Compound & System & Theory & Remark & Solution energy per dysprosium atom from bixbyite Dy$_{2}$O$_{3}$, releasing monoclinic HfO$_{2}$ [eV per Dy] & ΔE$_{vac}$(doped) − ΔE$_{vac}$(undoped), both taken as the originally higher-E$_{vac}$ face minus the originally lower one [eV] \\
\hline
unsupported 6-cation-layer Hf$_{0.5}$Zr$_{0.5}$O$_{2}$ (001) slab cleaved from the monoclinic P21/c phase & Hf and Zr in alternate planes, 2×1 cell, bare, doped with 2 Dy for Hf and 1 O vacancy per 53 Å² cell, dopants in the second cation layer at the face with the lower vacuum level before doping & PBEsol on r2SCAN+rVV10 geometries & not checked against measurements & 0.396 & -0.57 \\